First-principles data

LaRhIn2 (001) (Cmcm), 15.8 Å slab; r2SCAN; mean distance to the nearest neighbour: 2.727 Å; distance between the film's outermost nuclei: 14.99 Å; shortest distance between two atoms: 2.642 Å
TiPtS2Te2 (P1); PBEsol+DMFT; largest lasting moment of a d shell in the paramagnet: 0.006 μB; largest instantaneous moment of a d shell: 1.507 μB; mass enhancement of the quasiparticles: 1.015
CaAg2Se2 (P-3m1); LDA (remark: doubtful: it includes the strain energy of another functional's geometry); energy of formation: -0.81 eV/atom
Pt3SSe2Te3 (Cm); rVV10; volume: 23.5 Å³/atom
Na2MgCoF6 (R3); r2SCAN; largest spin moment on one atom: 2.695 μB
Ti3Ag (P4/nmm); r²SCAN+SOC; density of states within about 0.4 eV of the Fermi level: 1.095 states/eV per atom
BaEu2Cu6Al3 (C2/m); HISS; calculated band gap: 0.00 eV
Sn5SSe4 (I4/mmm), (100) surface, 8.4 Å film; HSE06; electron affinity: 3.65 eV
Y4Zn3Al (R-3m); HSE06; density of states within about 0.4 eV of the Fermi level: 0.579 states/eV per atom
PtSbSe (11-20) (P3m1), 15.5 Å slab; r²SCAN+SOC; density of states within about 0.2 eV of the Fermi level: 0.319 states/eV per atom
Hf3MoRu2 (110) (P4/mmm), 9.1 Å slab; PBEsol; density of states within about 0.2 eV of the Fermi level: 1.077 states/eV per atom
TiSbSe4 (C2/m), isolated sheet, layer count 1; HSE06+D3(BJ); density of states within about 0.2 eV of the Fermi level: 0.305 states/eV per atom